Calculated properties

Crystal, Space group, Functional, Result
FeRhGa₂, P4/mmm, DFT (r2SCAN), mean Bader charge on iron atoms 0.02 e; mean Bader charge on rhodium atoms -0.70 e; mean Bader charge on gallium atoms 0.34 e
C₇H₂₀ClO₂PSi₂, P-1, r²SCAN+rVV10, mean Bader atomic volume of hydrogen 6.8 Å^3; mean Bader atomic volume of silicon 4.5 Å^3; mean Bader atomic volume of carbon 14.4 Å^3; mean Bader atomic volume of phosphorus 4.3 Å^3; mean Bader atomic volume of oxygen 17.1 Å^3; mean Bader atomic volume of chlorine 31.1 Å^3
TlAgNpS₃, Cmcm, r²SCAN shifted to the HSE06 gap, refractive index at 589 nm for light polarized along a 3.10; index of refraction along b at a wavelength of 589 nm 2.86; refractive index along the c axis at 589 nm 3.24
PbFCl-type HoSF, -, DFT (r2SCAN), ΔE(VB1–VB2) 0.00 eV
TiZn3, P63/mmc, DFT (r2SCAN), formation energy from the elements -0.22 eV atom⁻¹
LaIrGa, P6₃/mmc, DFT (r2SCAN), formation energy from the elements -0.83 eV atom⁻¹
ZrRuSi, Pnma, DFT (r2SCAN), partial DOS of Zr 4d states at E_F per eV and Zr atom 0.38; partial DOS of Ru 4d states at E_F per eV and Ru atom 0.34; partial DOS of Si 3p states at E_F per eV and Si atom 0.12
CsUVCl₆, P312, r²SCAN+U+rVV10, net spin moment 0.00 Bohr magnetons per atom